Computed values

•N≡Si2Ga dangling bond with an added F, near the interface of Si₃N₄ on polar-face Al₀.₂₅Ga₀.₇₅N, 1.3 Å on the a-Si₃N₄ side of interface 1, Al₀.₂₅Ga₀.₇₅N(0001) metal face; r²SCAN (remark: one site in one model; the site was built around H, so may be tight; a lower structure may be missing; the passivant doesn't stay bonded at the defect; the defect moves or rebonds away from this site; not checked against measurements); binding energy of F relative to an interstitial F 4.7 Å into the amorphous Si₃N₄, EF at the valence-band maximum of Al₀.₂₅Ga₀.₇₅N (positive = bound): -0.45 eV; F binding energy (positive if bound) relative to interstitial F 4.7 Å into amorphous Si₃N₄, Fermi level at mid-gap of Al₀.₂₅Ga₀.₇₅N: -0.30 eV; fluorine binding energy relative to the interstitial 4.7 Å inside amorphous Si₃N₄, with the Fermi level at the Al₀.₂₅Ga₀.₇₅N conduction band minimum (positive if bound): -0.30 eV